Simulation summary

Yb2FeS4 (I41/amd); r2SCAN; electronic density of states near the Fermi level (within about 0.4 eV) 0.945 states/eV per atom; spin polarization around the Fermi energy 15.41 %; maximum site-projected spin moment 3.684 μB
LaTi<sub>2</sub>AlO<sub>6</sub> (Pmc2<sub>1</sub>, No. 26); LDA; electronic density of states near the Fermi level (within about 0.4 eV) 0.456 states/eV per atom
ScHf<sub>4</sub>N<sub>4</sub> (I4/m, No. 87), neutral N-site vacancy, 36 atoms/cell; HSE06; electronic density of states near the Fermi level (within about 0.4 eV) 0.310 states/eV per atom
TiAu<sub>2</sub>Sn (P4/mmm, No. 123), neutral Ti-on-Sn antisite defect, 32 atoms/cell; HSE06; electronic density of states near the Fermi level (within about 0.4 eV) 0.540 states/eV per atom
Au<sub>7</sub>Ag<sub>6</sub> (R-3m, No. 166), Cd at the Ag position (16-fold site), on 1 of 24 sublattice sites; PBEsol; electronic density of states near the Fermi level (within about 0.4 eV) 0.262 states/eV per atom
Ti4InSnC2 (P-6m2), Mg substituting for In, 1 in 4; r2SCAN+SOC; electronic density of states near the Fermi level (within about 0.4 eV) 0.408 states/eV per atom
WC-type molybdenum monocarbide, Lu at the Mo position, on 1 of 18 sublattice sites; HSE03; electronic density of states near the Fermi level (within about 0.4 eV) 0.276 states/eV per atom
hexagonal Sb<sub>2</sub>Te, I at the Te position (6-fold site), on 1 of 12 sublattice sites; HSE06+D3(BJ); electronic density of states near the Fermi level (within about 0.4 eV) 0.284 states/eV per atom